Simulation summary

r2SCAN on r2SCAN+rVV10 geometries gives a surface Ge atom (bonded to 3 Ge, and to Zn of the adsorbate; 0.1 Å above the adsorbate-free surface's top heavy atom) beside the adsorbed product of the step Ge-H* + ZnEt2 → Ge-ZnEt* + C2H6 on 2×1-reconstructed Ge(100) slab with both atoms of every dimer singly H-terminated (θ = 0.78 nm⁻²) (remark: the product may have lower forms) a Bader charge of Ge (ground state) of -0.12 e and a Bader charge of Ge (with the core hole, counting its charge) of -0.45 e. r2SCAN meta-GGA gives a nitrogen atom occupying an oxygen lattice site next to a germanium atom occupying a zirconium lattice site in monoclinic zirconia (P21/c, No. 14) (charge +1, on the O site with 3 Zr at 2.05 to 2.16 Å, atom: Ge with 4 O at 1.79 to 1.98 Å and 1 N at 1.88 Å, part of the defect) a Bader charge of Ge (ground state) of 2.38 e.